DFT results

Task: estimate the PBE+D3 result for the (110) face of LiCs₂Cl₃ (space group Cmcm, #63) (4.2 Å film) (remark: doubtful: it includes the strain energy of another functional's geometry).
Answer: γ_surf 0.25 J/m^2

Task: estimate the HSE06@PBE result for a neutral missing germanium atom (v_Ge) (site 1 of 2) in ZrHfGe₂O₈ (space group I4̄, #82) (24-atom cell).
Answer: calculated largest spacing between adjacent energy levels near the Fermi level 3.387 eV, calculated gap between the highest occupied and lowest unoccupied levels 2.075 eV, cell spin magnetic moment 4 μB and maximum spin magnetic moment on a single atom 0.449 μB

Task: estimate the r2SCAN result for the (010) surface of Na2SeO4 (space group Fddd) (5.2 Å film).
Answer: γ_surf 0.33 J/m^2

Task: estimate the PBEsol result for Hg (space group P6/mmm, #191).
Answer: unit-cell edge length a 5.245 Å and c-axis lattice parameter 3.065 Å

Task: estimate the optB86b-vdW result for a neutral missing titanium atom (v_Ti) (site 1 of 3) in MoTi₃Si₄ (space group Pmmm, #47) (under -1.5% of biaxial strain in the (010) plane (on the ordered crystal's own axes), 32-atom cell, from the pure elements) (remark: doubtful: it includes the strain energy of another functional's geometry).
Answer: formation enthalpy 1.42 eV

Q: What does PBEsol give for I substituting for Se (3-fold site) in Nb4VSe8 (space group P63/mmc) (1 in 16)?
A: The energy of substitution is 0.47 eV.

Task: estimate the PET-OMat-S (machine-learned potential) result for the (110) surface of zinc-blende InSb (space group F-43m) (11.4 Å film).
Answer: γ_surf 0.35 J/m^2

Task: estimate the r2SCAN result for the (11-20) surface of MgZnSSe (space group P3m1) (10.1 Å film).
Answer: ionisation energy 6.28 eV